First-principles data

[DFT (r2SCAN)] N on O's site near the interface of amorphous HfO2 on amorphous In3GaZn2O8, 2.6 Å into the amorphous In3GaZn2O8 from interface 1 (remark: one site in one model; one charge is only metastable; the glass itself may hold the carrier; includes a wider rearrangement of the stack; its depth differs with its charge; the same calculation in HSE06 missed its lab check): transition level above valence band of amorphous In3GaZn2O8 (+3/+2) = 1.24 eV
[TASK] oxygen interstitial close to the amorphous Al2O3/amorphous In3GaZn2O8 interface, depth 2.2 Å in a-Al2O3 from interface 1, q = +2: 1 Al, 1 In and 1 O neighbours, q = -2: 2 Al and 1 In neighbours (remark: one site in one model; not converged with the cell's size; the same calculation in HSE06 missed its lab check): transition level above valence band of amorphous In3GaZn2O8 (0/-1) = 1.06 eV